DFT results

Compound, Case, Method, Remark, Initial-state chemical shift of the O 1s binding energy from its mean in the defect-free film [eV], Initial-state O 1s core-level shift (CLS) from the same atom's binding energy in the pristine structure [eV]
low-density a-InGaZnO4 (ρ = 5.24 g/cm³), "O atom (bonded to 2 In and 1 Ga; 3.96 Å from the defect) at an O vacancy (charge +2; the missing O was bonded to 1 In, 1 Ga and 1 Zn; nearest metals Zn at 2.2 Å, Ga at 3.0 Å, Zn at 3.4 Å, In at 3.4 Å and Zn at 3.4 Å)", DFT (r2SCAN), "not checked against measurements; a learned potential made the glass; the structure isn't a minimum in HSE06; includes a lasting rearrangement of the glass; without the cell's charged background, about 0.2 eV higher per unit of positive charge; with the core hole its sign may differ", -0.18, -0.14